Calculated properties

Task: estimate the MACE-MPA-0 (machine-learned potential) result for CeAsP [No. 129].
Answer: energy of formation -1.0 eV per atom

Q: What does PBE give for LiNiF₄ [No. 65]?
A: The largest spin moment on one atom is 0.769 μB.

Q: What does revTPSS give for PdAuPb₈ [No. 21]?
A: The calculated band gap is 0.0 eV.

Q: What does HSE06@PBE give for BN [No. 42] (-1% uniaxial strain along [001])?
A: The calculated band gap is 4.7 eV.
Experimentally, unstrained BN (hexagonal, P63/mmc) has a band gap of 6.4 eV (approximate).

Task: estimate the SevenNet-0 (machine-learned potential) result for Ga₂AsBi [No. 115] (-2.25% biaxial strain in the (110) plane).
Answer: lowest optical phonon at the zone centre (negative if imaginary) 59.35 cm⁻¹

Task: estimate the r2SCAN result for ferroelectric LiTaO3 [R3c].
Answer: mean electron mass 1.09 electron masses

Task: estimate the PBE result for LuAl3O6 [R3] (remark: doubtful: it includes the strain energy of another functional's geometry).
Answer: energy of formation -3.0 eV per atom

Q: What does LDA give for AgCu₃Ni₂Sn₂ [No. 38]?
A: The density of states within about 0.2 eV of the Fermi level is 0.461 states/eV per atom.

Task: estimate the r2SCAN result for KNaSe [No. 216].
Answer: energy of formation -1.2 eV per atom

Task: estimate the PBEsol result for BaSrZr₂O₆ [No. 25] (-1.5% uniaxial strain along [010]) (remark: doubtful).
Answer: hole mass (harmonic mean over directions) 1.375 m_e

Task: estimate the r2SCAN result for Co₂GeSi [No. 4] (+2.4% uniaxial strain along [001]).
Answer: energy relative to the unstrained cell 4.427 meV/atom and uniaxial stress, positive in tension 5.075 GPa

Q: What does r2SCAN give for Ba₂RuSnO₆ [No. 123]?
A: The net moment is 0.2 μB per atom.

Task: estimate the PET-OMat-S (machine-learned potential) result for Ta2Nb2VC5 [Imm2].
Answer: energy of formation -0.5 eV per atom

Task: estimate the PBEsol result for Ta₂Nb₃P₅ [No. 187].
Answer: density 8.506 g/cm³, mean distance to the nearest neighbour 2.520 Å, lattice constant a 3.289 Å, lattice constant c 16.58 Å and mean distance from the P site to its 6 nearest neighbours 2.521 Å

Q: What does EAM (force field) give for Fe8Co5Pd3 [Cmm2] (remark: doubtful: it relaxed to a cell whose proportions differ from the given one's by over 8%; without LO-TO splitting)?
A: The top optical phonon is 314 cm⁻¹.

Q: What does optB88-vdW give for WMoTeSe₃ [No. 1] (remark: doubtful: it includes the strain energy of another functional's geometry)?
A: The energy of formation is -0.4 eV per atom.